At the r2SCAN+rVV10 level, a surface Al atom (bonded to 5 O; 2.4 Å below the adsorbate-free surface's top heavy atom) beside reacted AlMe2Cl (split into C2H6Al (on Al and O) and Cl (on Al)) on Al2O3 (amorphous, bare surface) (adsorbed at an areal density of 0.90/nm²) (remark: one small patch, and a learned potential made the glass; other products may be lower) shows a length of the shortest aluminum–oxygen bond of 1.81 Å and a longest Al-O bond distance of 1.89 Å.